{"compound": "B4 zinc monoxide", "system": "aluminum-for-zinc substitution complexed with a copper-for-zinc substitution (Al_Zn–Cu_Zn), defect charge of 0", "method": "r2SCAN", "Bader atomic charge at a single O site (distance to defect centre: 1.2 Å) [e]": -1.45, "Bader atomic charge at a single O site (distance to defect centre: 2.4 Å) [e]": -1.25, "Bader charge on a single O atom at 2.5 Å from the defect centre, the lower of 2 distinct values there [e]": -1.43, "partial charge q from Bader analysis of one O atom 2.5 Å away from the defect center, the higher in signed value of 2 types there [e]": -1.25, "Bader atomic charge at a single O site (distance to defect centre: 2.6 Å) [e]": -1.44, "Bader atomic charge at a single Zn site (distance to defect centre: 2.6 Å) [e]": 1.28}
{"compound": "bixbyite scandium sesquioxide", "system": "zirconium-for-scandium substitution complexed with a scandium vacancy (Zr_Sc–V_Sc), q = -2, Sc sites with Sc–O = 2.12 Å (×6) and Sc–O = 2.08–2.16 Å (×6), respectively", "method": "r2SCAN", "Bader atomic charge at a single O site (distance to defect centre: 1.5 Å) [e]": -1.31, "Bader atomic charge at a single O site (distance to defect centre: 1.6 Å) [e]": -1.31, "Bader atomic charge at a single O site (distance to defect centre: 2.7 Å) [e]": -1.31, "mean Bader charge on 2 O atoms at 2.8 Å from the defect centre [e]": -1.38, "mean Bader charge on 2 Sc atoms at 2.8 Å from the defect centre [e]": 2.06, "Bader atomic charge at a single O site (distance to defect centre: 3.0 Å) [e]": -1.31}
{"compound": "hydroxylated bixbyite In2O3(111), with 3.4 bridging OH per nm²", "system": "O atom (in CHO2; bonded to C, and to In of the surface; accepting an H bond from O; one of 2 alike) of reacted HCOOH (split into CHO2 (on In) and H (on O)), coverage 0.56 per nm²", "method": "r2SCAN on r2SCAN+rVV10 geometries", "remark": "other products may be lower", "ground-state q_Bader(O) [e]": -1.28, "QTAIM charge of O in the presence of the core hole, including the hole's charge [e]": -0.74, "increase in the adsorbate's Bader electron population with the core hole (an overestimate of the charge transfer)": 0.21, "peak-to-peak variation of the initial-state oxygen 1s shift among like atoms [eV]": 0.07}
{"compound": "baddeleyite-type hafnium(IV) oxide", "system": "magnesium-for-hafnium substitution complexed with a sulfur-for-oxygen substitution (Mg_Hf–S_O), +2 charge state, on the oxygen site with 3 hafnium neighbors between 2.04 and 2.14 Å", "method": "r2SCAN", "Bader atomic charge at a single O site (distance to defect centre: 2.0 Å) [e]": -1.26, "Bader atomic charge at a single O site (distance to defect centre: 2.1 Å) [e]": -1.31, "Bader atomic charge at a single O site (distance to defect centre: 2.3 Å) [e]": -1.37, "Bader atomic charge at a single O site (distance to defect centre: 2.4 Å) [e]": -1.36, "mean Bader charge on 2 O atoms at 2.7 Å from the defect centre [e]": -1.39, "Bader atomic charge at a single Hf site (distance to defect centre: 3.2 Å) [e]": 2.57}
{"compound": "α-aluminum(III) oxide", "system": "carbon-for-oxygen substitution (C_O), defect charge of +4", "method": "r2SCAN", "remark": "metastable, as the same atoms form a lower defect", "mean Bader charge on 2 O atoms at 2.6 Å from the defect centre [e]": -1.65, "Bader atomic charge at a single O site (distance to defect centre: 2.7 Å) [e]": -1.65, "Bader atomic charge at a single Al site (distance to defect centre: 2.8 Å) [e]": 2.49, "Bader atomic charge at a single O site (distance to defect centre: 2.9 Å) [e]": -1.67, "Bader atomic charge at a single O site (distance to defect centre: 3.0 Å) [e]": -1.67, "Bader atomic charge at a single O site (distance to defect centre: 3.1 Å) [e]": -1.67}
{"compound": "monoclinic ZrO2", "space_group": "P21/c", "system": "Sr on Zr's site next to Ti on Zr's site, charge -2", "method": "r2SCAN", "Bader atomic charge at a single O site (distance to defect centre: 0.9 Å) [e]": -1.19, "Bader atomic charge at a single O site (distance to defect centre: 2.2 Å) [e]": -1.28, "Bader atomic charge at a single O site (distance to defect centre: 2.4 Å) [e]": -1.25, "Bader atomic charge at a single O site (distance to defect centre: 2.6 Å) [e]": -1.35, "Bader atomic charge at a single Zr site (distance to defect centre: 3.1 Å) [e]": 2.65, "mean Bader charge on 2 O atoms at 3.1 Å from the defect centre [e]": -1.35}
{"compound": "α-quartz silicon(IV) oxide", "space_group": "P3221, #154", "system": "tin-for-silicon substitution complexed with interstitial sodium (Sn_Si–Na_i), charge +1, atom: O with 1 Si at 1.63 Å, 1 Sn at 1.94 Å and 1 Na at 2.36 Å, 1.9 Å from the defect", "method": "r2SCAN", "O Bader charge q (ground state) [e]": -1.47, "Δq_Bader(O) relative to the pristine bulk [e]": 0.16}
{"compound": "a-InGaZnO4 functionalized with OH at 6.9 groups/nm²", "system": "surface O atom (bonded to Ga and In, and to Ga of the adsorbate; 0.4 Å below the adsorbate-free surface's top heavy atom; one of 2 alike) beside the adsorbed product of the step O-H* + O-GaMe2* → (O)2GaMe* + CH4 (earlier: GaMe3 binds at O-H and loses Me as CH4), coverage = 0.86/nm2", "method": "r2SCAN on r2SCAN+rVV10 geometries", "remark": "one small patch, and a learned potential made the glass; the surface is metastable, as it has a lower form; the product may have lower forms", "ground-state q_Bader(O) [e]": -1.23, "QTAIM charge of O in the presence of the core hole, including the hole's charge [e]": -0.76, "peak-to-peak variation of the initial-state oxygen 1s shift among like atoms [eV]": 0.07}
{"compound": "bare diamond(100) with an (2×1) reconstruction of symmetric dimers", "system": "O atom (bonded to H and C) of intact adsorbed acetic acid, coverage = 0.99/nm2", "method": "r2SCAN on r2SCAN+rVV10 geometries", "remark": "a lower magnetic state wasn't used; at best metastable, as a reacted form is lower", "ground-state q_Bader(O) [e]": -1.20, "QTAIM charge of O in the presence of the core hole, including the hole's charge [e]": -0.72, "increase in the adsorbate's Bader electron population with the core hole (an overestimate of the charge transfer)": 0.37}
{"compound": "hafnium zirconate", "space_group": "Pc, #7", "system": "lanthanum-for-hafnium substitution complexed with an oxygen vacancy (La_Hf–V_O), polar orthorhombic polymorph, (001) planes occupied alternately by hafnium and zirconium, defect of net charge -3 at the oxygen position 2.04 to 2.13 Å from 2 Hf and 2.17 Å from 1 Zr", "method": "r2SCAN", "remark": "the vacancy's electrons may be shared out unevenly", "Bader atomic charge at a single O site (distance to defect centre: 2.4 Å) [e]": -1.32, "Bader atomic charge at a single O site (distance to defect centre: 2.6 Å) [e]": -1.34, "Bader atomic charge at a single Zr site (distance to defect centre: 2.7 Å) [e]": 1.81, "mean Bader charge on 2 O atoms at 2.7 Å from the defect centre [e]": -1.33, "Bader atomic charge at a single Hf site (distance to defect centre: 2.7 Å) [e]": 1.99, "Bader atomic charge at a single O site (distance to defect centre: 2.9 Å) [e]": -1.33}
{"compound": "clean In0.5Ga0.5As(110) surface", "system": "O atom (in O2; bonded to O, and to Ga of the surface) of reacted O3 (split into O2 (on As and Ga) and O (on As and Ga)), coverage = 0.69/nm2", "method": "r2SCAN on r2SCAN+rVV10 geometries", "remark": "the alloy is an ordered stand-in; other products may be lower", "ground-state q_Bader(O) [e]": -0.65}
{"compound": "Ir(111)-(2×2) with 0.25 ML of O in fcc sites", "system": "surface O atom (bonded to Ir, and to C of the adsorbate; 0.7 Å above the adsorbate-free surface's top heavy atom) beside reacted Co(CO)3(NO) (split into C2CoNO3 (on Ir) and CO (on Ir and O)), coverage = 0.98/nm2", "method": "r2SCAN on r2SCAN+rVV10 geometries", "remark": "other products may be lower", "ground-state q_Bader(O) [e]": -1.05, "QTAIM charge of O in the presence of the core hole, including the hole's charge [e]": -0.70}